DFT results

1. Ti3TaSe6Te2 in No. 10: r2SCAN+rVV10 calculated electronic band gap 0.00 eV
2. InGa2AlSb4 in No. 156: PBE0 calculated electronic band gap 1.20 eV
3. G-phase MnAl12: HSE06 calculated electronic band gap 0.00 eV
4. ScLiSe2 in R3m: r2SCAN calculated electronic band gap 1.64 eV